Computed values

## AlNbAs2Cl2 [P2/m], P = 4 GPa
r2SCAN+D3(BJ) results
volume: 19.0 A^3/atom

## Ga3P2As [Imm2], +2.4% [001] uniaxial strain
r²SCAN results
volume: 21.5 A^3/atom

## Mo2N [I41/amd], +2% biaxial strain in the (110) plane, other dimensions held
GGA-PBE results
D(E) averaged from about 0.2 eV below to about 0.2 eV above EF: 0.739 states/eV per atom
E_strained − E_unstrained: 18.19 meV atom⁻¹
direction-averaged in-plane stress σip (positive for tension): 11.78 GPa

## GeSiN2O [Cm], -1.5% biaxial strain in the (001) plane
GGA-PBE results
remark: without LO-TO splitting
highest phonon wavenumber at q = 0 (without LO–TO splitting): 963 cm⁻¹

## Al4TeSeS2 [P3m1]
PBE+D3(BJ) results
ΔHf: -0.64 eV per atom

## BaTbMn2O6 [Cmmm]
r²SCAN results
remark: 4f levels left out
computed Eg sampled on the k-grid (possibly larger than the full-zone gap, set to 0 when less than 0.1 eV): 0.00 eV

## Sr2InSbN4 [C2/m]
PET-OMat-S (machine-learned potential) results
volume: 14.9 A^3/atom

## TiTaRuCu [F-43m], -0.8% biaxial strain in the (001) plane
GGA-PBE results
volume: 15.2 A^3/atom

## Ga4Se3S [R3m]
PET-OMat-S+D3(BJ) (machine-learned potential) results
elastic stiffness coefficient c44: 9.92 GPa

## Ni3Pt [Pm-3m], on the lattice of Ni3Fe
GGA-PBEsol results
K0: 366 GPa

## Sc4Te [P-421c]
PET-OMat-S (machine-learned potential) results
volume: 25.0 A^3/atom

## Al2TeSe [R3m]
PBE+D3(BJ) results
remark: without LO-TO splitting
highest phonon wavenumber at q = 0 (without LO–TO splitting): 447 cm⁻¹

## In6N5P [Cm]
GFN1-xTB (tight binding) results
min. optical phonon freq. at Γ (imag. as negative): 39.85 cm⁻¹

## In6Sb5N [P31m]
MACE-MPA-0 (machine-learned potential) results
modulus of rigidity (Hill average): 19.55 GPa
Young's modulus E in the Hill approximation: 51.65 GPa
elastic stiffness coefficient c11: 72.49 GPa
elastic stiffness coefficient c12: 39.15 GPa
elastic stiffness coefficient c13: 29.99 GPa
elastic stiffness coefficient c33: 89.05 GPa

## PbCdSnTe4 [R3m], -3% [0001] uniaxial strain
rev-vdW-DF2 results
computed electronic band gap: 0.00 eV

## TiN, -3% [001] uniaxial strain
GGA-PBEsol results
D(E) averaged from about 0.2 eV below to about 0.2 eV above EF: 0.395 states/eV per atom
average Fermi velocity: 7.402 10⁵ m/s
E_strained − E_unstrained: 17.26 meV atom⁻¹
uniaxial stress (+ tensile, − compressive): -21.38 GPa

## Ba3Hf2SnO9 [P-3m1]
MACE-MPA-0 (machine-learned potential) results
volume: 14.8 A^3/atom

## ZrTaAlC [P63mc]
GGA-PBE results
computed electronic band gap: 0.00 eV

## CsPbFBr2 [P4/mmm]
PBE0 results
computed electronic band gap: 3.11 eV

## PtSe2, free-standing 2D crystal, uniaxially strained in-plane by +2%, normal to a shortest lattice vector
DFT-LDA results
E_vac − E_VBM: 5.90 eV

## BaSe2 [I4/mmm]
GW (G0W0@PBEsol) results
computed electronic band gap: 2.23 eV

## PtIr3GeSi3 [Pm]
r²SCAN results
D(E) averaged from about 0.2 eV below to about 0.2 eV above EF: 0.236 states/eV per atom

## Li2TaNbO6 [R3], P = 8 GPa
GGA-PBEsol results
(V − V0)/V0: -5.542 %

## MgZnO2 [P3m1]
vdW-DF-cx results
hole effective mass (harmonic mean over directions): 1.243 m_0

## RbLuSe2 [R-3m]
SevenNet-0+D3(BJ) (machine-learned potential) results
remark: without LO-TO splitting
highest phonon wavenumber at q = 0 (without LO–TO splitting): 167 cm⁻¹

## GaSb, biaxially strained by -1% in the (001) plane
GGA-PBEsol results
volume: 28.2 A^3/atom

## MgZnIn4N4F4 [F-43m]
GGA-PBE results
volume: 14.9 A^3/atom

## Cd2Hg2S3Te [P3m1]
MACE-MPA-0 (machine-learned potential) results
remark: without LO-TO splitting
highest phonon wavenumber at q = 0 (without LO–TO splitting): 256 cm⁻¹

## AgLiSO4 [P63]
GGA-PBE results
volume: 13.4 A^3/atom

## MgSnZn2O4 [Cm]
GGA-PBEsol results
ΔHf: -1.60 eV per atom

## Co3Pd [Imm2], spins ferromagnetic
GGA-PBE results
ΔHf: 0.07 eV per atom

## Li3In [I4/mmm]
GGA-PBE results
ΔHf: -0.25 eV per atom